First-principles data

CaV2O2F8 in C2/m, electrons / r²SCAN + SOC (remark: The electrons are so heavy that they may hop rather than move in bands, which the calculation assumes) / 600 K Seebeck coefficient when doped to 1e+18 carriers per cubic centimeter -846 uV/K / 600 K Seebeck coefficient when doped to 1e+19 carriers per cubic centimeter -647 uV/K / 600 K Seebeck coefficient when doped to 1e+20 carriers per cubic centimeter -449 uV/K / 600 K Seebeck coefficient when doped to 1e+21 carriers per cubic centimeter -249 uV/K
K2O2 in Cmce, hole-type charge carriers / HSE06 + SOC (remark: The holes are so heavy that they may hop rather than move in bands, which the calculation assumes) / 600 K Seebeck coefficient when doped to 1e+18 carriers per cubic centimeter 849 uV/K / 600 K Seebeck coefficient when doped to 1e+19 carriers per cubic centimeter 651 uV/K / 600 K Seebeck coefficient when doped to 1e+20 carriers per cubic centimeter 453 uV/K / 600 K Seebeck coefficient when doped to 1e+21 carriers per cubic centimeter 262 uV/K
NaIO2F2 in Cmcm, holes / r²SCAN + SOC / 600 K Seebeck coefficient when doped to 1e+18 carriers per cubic centimeter 843 uV/K / 600 K Seebeck coefficient when doped to 1e+19 carriers per cubic centimeter 644 uV/K / 600 K Seebeck coefficient when doped to 1e+20 carriers per cubic centimeter 446 uV/K / 600 K Seebeck coefficient when doped to 1e+21 carriers per cubic centimeter 245 uV/K
CdHg2MgTe4 in I-42m, electrons as charge carriers / r²SCAN + SOC (remark: The undoped crystal's own electrons and holes change the coefficient by 10 μV/K or more up to 10¹⁸ per cm³ at 900 K, and the second set's often at heavier doping and lower temperature too. Those values hang on the gap, and on giving electrons and holes the same relaxation time. r2SCAN usually makes a gap too narrow. HSE06 gives these bands a gap of 0.85 eV) / 600 K Seebeck coefficient when doped to 1e+18 carriers per cubic centimeter -252 uV/K / 600 K Seebeck coefficient when doped to 1e+19 carriers per cubic centimeter -104 uV/K
In2Te5 in I4/m, electrons as charge carriers / HSE06 + SOC / 600 K Seebeck coefficient when doped to 1e+18 carriers per cubic centimeter -607 uV/K / 600 K Seebeck coefficient when doped to 1e+19 carriers per cubic centimeter -410 uV/K / 600 K Seebeck coefficient when doped to 1e+20 carriers per cubic centimeter -229 uV/K / 600 K Seebeck coefficient when doped to 1e+21 carriers per cubic centimeter -90 uV/K
PtNa2O2 in Immm, electrons as charge carriers / r²SCAN + SOC / 600 K Seebeck coefficient when doped to 1e+18 carriers per cubic centimeter -733 uV/K / 600 K Seebeck coefficient when doped to 1e+19 carriers per cubic centimeter -535 uV/K / 600 K Seebeck coefficient when doped to 1e+20 carriers per cubic centimeter -340 uV/K / 600 K Seebeck coefficient when doped to 1e+21 carriers per cubic centimeter -164 uV/K
NaErPO4F in C2/m, hole-type charge carriers / r²SCAN + SOC (remark: The holes are so heavy that they may hop rather than move in bands, which the calculation assumes) / 600 K Seebeck coefficient when doped to 1e+18 carriers per cubic centimeter 857 uV/K / 600 K Seebeck coefficient when doped to 1e+19 carriers per cubic centimeter 658 uV/K / 600 K Seebeck coefficient when doped to 1e+20 carriers per cubic centimeter 460 uV/K / 600 K Seebeck coefficient when doped to 1e+21 carriers per cubic centimeter 263 uV/K
Cs2CeCl6 in P-3m1, holes / r²SCAN + SOC / 600 K Seebeck coefficient when doped to 1e+18 carriers per cubic centimeter 817 uV/K / 600 K Seebeck coefficient when doped to 1e+19 carriers per cubic centimeter 619 uV/K / 600 K Seebeck coefficient when doped to 1e+20 carriers per cubic centimeter 421 uV/K / 600 K Seebeck coefficient when doped to 1e+21 carriers per cubic centimeter 226 uV/K
SrSiN2 in P21/c, holes / HSE06 + SOC / 600 K Seebeck coefficient when doped to 1e+18 carriers per cubic centimeter 679 uV/K / 600 K Seebeck coefficient when doped to 1e+19 carriers per cubic centimeter 482 uV/K / 600 K Seebeck coefficient when doped to 1e+20 carriers per cubic centimeter 290 uV/K / 600 K Seebeck coefficient when doped to 1e+21 carriers per cubic centimeter 131 uV/K
Cu3KTe2 in C2/m, electrons as charge carriers / r²SCAN + SOC (remark: The undoped crystal's own electrons and holes change the coefficient by 10 μV/K or more up to 10¹⁸ per cm³ at 900 K, and the second set's often at heavier doping and lower temperature too. Those values hang on the gap, and on giving electrons and holes the same relaxation time. r2SCAN usually makes a gap too narrow. HSE06 gives these bands a gap of 1.28 eV) / 600 K Seebeck coefficient when doped to 1e+18 carriers per cubic centimeter -458 uV/K / 600 K Seebeck coefficient when doped to 1e+19 carriers per cubic centimeter -284 uV/K / 600 K Seebeck coefficient when doped to 1e+20 carriers per cubic centimeter -176 uV/K / 600 K Seebeck coefficient when doped to 1e+21 carriers per cubic centimeter -60 uV/K
Cu2SiO3 in Cmc21, hole-type charge carriers / HSE06 + SOC / 600 K Seebeck coefficient when doped to 1e+18 carriers per cubic centimeter 735 uV/K / 600 K Seebeck coefficient when doped to 1e+19 carriers per cubic centimeter 537 uV/K / 600 K Seebeck coefficient when doped to 1e+20 carriers per cubic centimeter 343 uV/K / 600 K Seebeck coefficient when doped to 1e+21 carriers per cubic centimeter 177 uV/K
CsCl-type GaIr, hole-type charge carriers / r²SCAN + SOC (remark: The undoped crystal's own electrons and holes change the coefficient by 10 μV/K or more up to 10²¹ per cm³ at 300 K, up to 10²¹ at 600 K and up to 10²¹ at 900 K, and the second set's often at heavier doping and lower temperature too. Those values, of which some even have their sign reversed, hang on the overlap, and on giving electrons and holes the same relaxation time) / 600 K Seebeck coefficient when doped to 1e+18 carriers per cubic centimeter -3 uV/K / 600 K Seebeck coefficient when doped to 1e+19 carriers per cubic centimeter -3 uV/K / 600 K Seebeck coefficient when doped to 1e+20 carriers per cubic centimeter -3 uV/K / 600 K Seebeck coefficient when doped to 1e+21 carriers per cubic centimeter -2 uV/K